First-principles data

Ni7Ag (Fm-3m) by SevenNet-l3i5 (machine-learned potential) → bulk modulus B 202 GPa
ordered Ga₀.₆Al₀.₄As₀.₈Sb₀.₂ (R3m, no. 160) by PBEsol → bulk modulus B 65 GPa
Ni₂Cu₃ (Immm, no. 71) by EAM (force field) → bulk modulus B 151 GPa
Hf₄ZrTiN₆ (Cm, no. 8) by SevenNet-l3i5 (machine-learned potential) → bulk modulus B 258 GPa
GaAlS₃ (Cm, no. 8) by PET-MAD-S 1.6 (machine-learned potential) → bulk modulus B 77 GPa
Ti₂WGe₆ (C222, no. 21) by PBEsol → bulk modulus B 151 GPa
ordered Sc₀.₄In₀.₂Al₀.₄N (R3̄m, no. 166) by PBEsol → bulk modulus B 220 GPa
MnFeNi₂ (Pmmm, no. 47) by MACE-MPA-0 (machine-learned potential) (remark: doubtful: it relaxed to a cell whose proportions differ from the given one's by over 8%) → bulk modulus B 153 GPa
Nb3AsP2 (Cm) by PET-OMat-S (machine-learned potential) → bulk modulus B 175 GPa
KBiPb (Imma) by PET-OMat-S (machine-learned potential) → bulk modulus B 24 GPa
ordered Ga₀.₅Al₀.₅As₀.₅Sb₀.₅ (Cm, no. 8) by PET-OMat-S (machine-learned potential) → bulk modulus B 54 GPa
HfZr₂N₃ (P3̄m1, no. 164) by PET-OMat-S (machine-learned potential) → bulk modulus B 240 GPa